DFT results

compound	space group	case	functional	result
Sr3Ru2O9	R-3m	(0001) surface	r2SCAN	surface energy 0.6 J/m²
WAuSbO₆	C2	-	r2SCAN+U	shear modulus 20 GPa; Young's modulus 55 GPa